When the (010) monoclinic Hf3ZrC2N2 surface (C2/m) (8.1 Å slab) is calculated with r²SCAN, the density of states N(E) averaged over approximately EF ± 0.2 eV is 0.311 states/eV per atom.
When monoclinic ZrSnTe4 (P2/m) is calculated with rMS-RPBEl (remark: doubtful), the density of states N(E) averaged over approximately EF ± 0.2 eV is 0.376 states/eV per atom.